- bare Mo(110), reaction SiMe3Cl → C3H8ClSi* + H* (by C-H scission; SiMe3Cl = chlorotrimethylsilane), 1.12 nm² cell: optB88-vdW//r²SCAN+rVV10 (remark: not checked against measurements) ΔE, separated reactants → adsorbed products, annealed surface -1.44 eV
- Ru(PF<sub>2</sub>)<sub>2</sub>(PF<sub>3</sub>)* → Ru(PF<sub>2</sub>)(PF<sub>3</sub>)* + PF<sub>2</sub>* on Ru(0001): rev-vdW-DF2 (remark: this method puts whole depositions too far uphill; a ligand is bound by another atom than usual) reaction energy for separately adsorbed reactants and products 0.25 eV